First-principles data

CuHg2AlTe4 in Pmn21, temperature: 300
functional: Boltzmann equation in PET-MAD, on a structure that the potential relaxed and DFT didn't
Tr(κL)/3 at room temperature (BTE, ML interatomic potential): 1.26 W/m-K
MLIP-BTE lattice thermal conductivity κL in the best-conducting direction at room temperature: 1.34 W/m-K
smallest eigenvalue of κ_lat (ML potential, phonon BTE, T = 300 K): 1.13 W/m-K
ratio of maximum to minimum directional lattice thermal conductivity at room temperature from the Boltzmann transport equation with a machine learning interatomic potential: 1.18
isotropic average of κl at room temperature in the absence of isotopic disorder (MLFF-based Boltzmann transport calculation): 1.26 W/m-K
mean relative phonon linewidth at room temperature (BTE, machine-learning potential): 3.80 %

HfRe in Pm-3m, (310) surface
functional: r²SCAN
surface energy: 2.89 J m⁻²

AgGaTeSe in I212121
functional: an optimally tuned hybrid (PBE-based, with a spin-orbit correction)
excess of the minimum direct energy gap over Eg as predicted by the optimally tuned hybrid: 0.00 eV

chalcopyrite CuInSe2 in I-42d
functional: r²SCAN
bulk modulus K: 61 GPa
observed: bulk modulus = 53.6 GPa (chalcopyrite)